Calculated properties

With r²SCAN, we obtain for a neutral magnesium vacancy in wurtzite magnesium oxide (simulation box of 48 atoms) an avg. 1NN radial relaxation around the defect (+ outward, − inward) of 0.216 Å and a maximum displacement of a host atom from its unrelaxed position of 0.237 Å.
With GGA-PBE, we obtain for LuNbO4 (lutetium niobate) (P2/c, no. 13) a lattice parameter a of 5.048 Å, a unit-cell parameter b of 5.411 Å, a c lattice constant of 5.224 Å, a mass per unit volume of 7.758 g/cm^3, an average nearest-neighbor distance ⟨d_NN⟩ of 1.963 Å and a lattice parameter β (conventional cell) of 95.31 °.
Calculations on a neutral iridium vacancy in A15 Nb3Ir (32-atom supercell, Nb-rich conditions) with PET-OMAD-S (machine-learned potential) yield an E_form of 2.85 eV.
Calculations on the (11-20) facet of TaPbS2 (P6_3/mmc, no. 194) (6.8 Å thick layer) with GGA-PBE yield a surface energy of 0.96 J m-2.
With revPBE, we obtain for a 2D slab of CrMoAs2I2 (remark: doubtful: the cells may differ in a second way, such as a distortion that only some of them made, so their differences needn't come from the stated change) a work function Φ of 4.06 eV.
With GGA-PBE, we obtain for Sc substituting for Hf (site 2 of 3) in Hf2VC3 (P2/m) (12.5% Sc) an electronic density of states near the Fermi level (within about 0.4 eV) of 0.326 states/eV per atom.
Calculations on a 2D slab of MoSTe (P-3m1, no. 164) (1 ML) with optB88-vdW yield a theoretical direct band gap of 1.511 eV.
With GGA-PBEsol, we obtain for TaNbAs2P2 (Cm, no. 8) a lattice parameter a of 9.095 Å, a unit-cell parameter b of 3.304 Å, a c lattice constant of 13.39 Å, a mass per unit volume of 8.074 g/cm^3, an average nearest-neighbor distance ⟨d_NN⟩ of 2.510 Å and a lattice parameter β (conventional cell) of 96.92 °.
With r²SCAN, we obtain for the (110) surface of half-Heusler ScAuSn (F-43m) (16.1 Å film) a surface energy of 1.45 J m-2.
With BLYP, we obtain for a neutral tellurium-on-germanium antisite in a sheet of GeSb2Te4 (GST124) (simulation box of 28 atoms) a theoretical largest energy gap near the Fermi level of 0.408 eV and a theoretical highest occupied to lowest unoccupied eigenvalue gap of 0.408 eV.
Calculations on MnBiSbTe4 (R3m, no. 160) with PBE+D3(BJ) yield a volume per atom of 29.8 Å³/atom.
Calculations on BaCaTiNbO6 (Pmmm) with MACE-MPA-0 (machine-learned potential) yield an E_form of -3.04 eV per atom.
Calculations on the (11-20) facet of Mg4SiGe (R-3m, no. 166) (9.0 Å thick layer) with HSE yield an ionization potential of 4.03 eV.
Calculations on Mg2Cd2SnSiO8 (Imm2, no. 44) with PW91 (remark: doubtful: it includes the strain energy of another functional's geometry) yield a formation energy referenced to the F-43m phases of Mg4SnSiO8 and Cd4SnSiO8 of 33.10 meV per atom.
With r²SCAN, we obtain for the (110) facet of zinc-blende ZnO (11.3 Å thick layer) an electron affinity of 4.63 eV. When ZnO (P63mc) is measured, the electron affinity is 4.35 eV (approximate).
Calculations on Pd3Pt2NiSiGe2 (Pm, no. 6) with GGA-PBEsol yield an electronic density of states near the Fermi level (within about 0.4 eV) of 0.251 states/eV per atom and a formation energy referenced to the Pm phases of Pd3Pt2NiGe3 and Pd3Pt2NiSi3 of 2.452 meV per atom.
Calculations on VPtNi (Imm2) with GGA-PBEsol yield an electronic density of states near the Fermi level (within about 0.2 eV) of 0.790 states/eV per atom and an average v_F of 3.626 10⁵ m/s.
Calculations on substitutional antimony on the selenium site (site 2 of 2) in a sheet of Al6Te2SSe3 (substitution level 1/9) with GGA-PBE (remark: doubtful) yield an electron affinity of 4.90 eV.
Calculations on bcc molybdenum with RPBE yield an electronic density of states near the Fermi level (within about 0.4 eV) of 0.670 states/eV per atom.
With GGA-PBEsol, we obtain for a neutral oxygen vacancy (site 3 of 3) in MgMn4O6 (P-1, no. 2) (simulation box of 33 atoms) an avg. 1NN radial relaxation around the defect (+ outward, − inward) of -0.010 Å and a maximum displacement of a host atom from its unrelaxed position of 0.217 Å.
With PET-OMAD-S (machine-learned potential), we obtain for the (11-20) facet of Al4AsSb3 (R3m, no. 160) (4.3 Å thick layer) a surface energy of 0.55 J m-2.
Calculations on a neutral native oxygen interstitial in In2CO (R3m, no. 160) (28-atom supercell, referenced to the pure elements) with GGA-PBE yield an E_form of -1.19 eV.
With HSE06@PBE, we obtain for the (001) facet of GeSiO4 (P2_1/c, no. 14) (4.7 Å thick layer) an electron affinity of 3.33 eV.
Calculations on the (0001) surface of hexagonal Na3Sb (P63/mmc) (9.5 Å film) with PET-OMat-S (machine-learned potential) yield a surface energy of 0.24 J m-2.